First-principles data

r2SCAN predicts that Rh₂UGe₂ (I4/mmm, tetragonal) has a lightness in the CIE L*a*b* color space of 76, a CIELAB red-green coordinate a* of 5, a CIELAB yellow-blue coordinate b* of 5 and a C* of 7.
r2SCAN gives CoMnTi (Imma, orthorhombic) a lightness in the CIE L*a*b* color space of 81, a CIELAB red-green coordinate a* of 0.00, a CIELAB yellow-blue coordinate b* of 4 and a C* of 4.
r2SCAN gives NiV₄GeC₂ (P6̄m2, hexagonal) a lightness in the CIE L*a*b* color space of 80, a CIELAB red-green coordinate a* of -1, a CIELAB yellow-blue coordinate b* of 3 and a C* of 3.
r2SCAN gives Zn₃IrLa₃ (C2/m, monoclinic) a lightness in the CIE L*a*b* color space of 79, a CIELAB red-green coordinate a* of 1, a CIELAB yellow-blue coordinate b* of 3 and a C* of 3.
r2SCAN predicts that EuTiN2 (Pmmn) has a lightness in the CIE L*a*b* color space of 58, a CIELAB red-green coordinate a* of -3, a CIELAB yellow-blue coordinate b* of -7 and a C* of 7.
r2SCAN gives Al₅PdCo₂Hf₂ (P4/mbm, tetragonal) a lightness in the CIE L*a*b* color space of 79, a CIELAB red-green coordinate a* of 1, a CIELAB yellow-blue coordinate b* of 8 and a C* of 8.
r2SCAN gives Cu₃Ni₂La (P6/mmm, hexagonal) a lightness in the CIE L*a*b* color space of 82, a CIELAB red-green coordinate a* of -1, a CIELAB yellow-blue coordinate b* of 4 and a C* of 4.
r2SCAN predicts that BiInPt₆ (P4/mmm, tetragonal) has a lightness in the CIE L*a*b* color space of 82, a CIELAB red-green coordinate a* of 1, a CIELAB yellow-blue coordinate b* of -2 and a C* of 2.
r2SCAN gives Mn₂NpGe₂ (I4/mmm, tetragonal) a lightness in the CIE L*a*b* color space of 75, a CIELAB red-green coordinate a* of -1, a CIELAB yellow-blue coordinate b* of 3 and a C* of 3.
r2SCAN predicts that Zr5Pt3 (P63/mcm) has a lightness in the CIE L*a*b* color space of 78, a CIELAB red-green coordinate a* of -4, a CIELAB yellow-blue coordinate b* of 6 and a C* of 7.
r2SCAN predicts that Y3IrPdAl2Sn2 (Amm2) has a lightness in the CIE L*a*b* color space of 74, a CIELAB red-green coordinate a* of -3, a CIELAB yellow-blue coordinate b* of 2 and a C* of 4.
r2SCAN predicts that Cu₄RhY (Cmmm, orthorhombic) has a lightness in the CIE L*a*b* color space of 86, a CIELAB red-green coordinate a* of -1, a CIELAB yellow-blue coordinate b* of 5 and a C* of 5.